Formula; System; Functional; Total magnetic moment per cell [μ_B]; Maximum site-projected spin moment [μ_B]
TiV2Se6; neutral Se vacancy (next to 2 Ti and 1 V) in a sheet, 27-atom cell; HISS; 8.492; 1.822